1. V10Mn (space group C2/m, no. 12): SevenNet-l3i5 (machine-learned potential) shear modulus (Hill average) 52.19 GPa, Young's modulus (Hill average) 142.8 GPa, Poisson's ratio (Hill average) 0.368, longitudinal speed of sound in a polycrystal 6.242 km/s, transverse speed of sound in a polycrystal 2.849 km/s, elastic Debye temperature 404.0 K
2. K2RbAuBr2 (space group Imm2): DFT-PBEsol shear modulus (Hill average) 6.80 GPa, Young's modulus (Hill average) 17.51 GPa, energy of mixing from Rb3AuBr2 and K3AuBr2 in the Immm structure 3.059 meV/atom, Poisson's ratio (Hill average) 0.288, longitudinal speed of sound in a polycrystal 2.428 km/s, transverse speed of sound in a polycrystal 1.324 km/s
3. Co5Si3 (space group Cmmm, no. 65): PET-OMat-S (machine-learned potential) shear modulus (Hill average) 119.6 GPa, Young's modulus (Hill average) 304.2 GPa, highest zone-centre vibration of the computed cell 456.4 cm⁻¹, Poisson's ratio (Hill average) 0.272, longitudinal speed of sound in a polycrystal 7.168 km/s, transverse speed of sound in a polycrystal 4.012 km/s
4. Zn6S5Se (space group C222): DFT-PBEsol shear modulus (Hill average) 33.60 GPa, Young's modulus (Hill average) 87.91 GPa, Poisson's ratio (Hill average) 0.308, longitudinal speed of sound in a polycrystal 5.227 km/s, transverse speed of sound in a polycrystal 2.752 km/s, elastic Debye temperature 339.2 K